crystal & symmetry & case & theory & result \\
\hline
AlMo3 & Pm-3n & chromium incorporated on the aluminum sublattice & r2SCAN & q_Bader(Cr) 0.34 e; Cr site moment, m(Cr) 2.42 μB; relaxation volume ΔV_rel 0.2 Å3; shortest chromium-molybdenum distance 2.76 Å \\
bare Mo(110) & - & Cr atom (bonded to 6 C) of intact adsorbed Cr(CO)6, coverage 0.89 per nm² & r2SCAN on r2SCAN+rVV10 geometries & ground-state q_Bader(Cr) 1.16 e; Bader charge on core-ionised Cr, counting the hole's positive charge 0.90 e; increase in the adsorbate's Bader electron population with the core hole (an overestimate of the charge transfer) 0.94 \\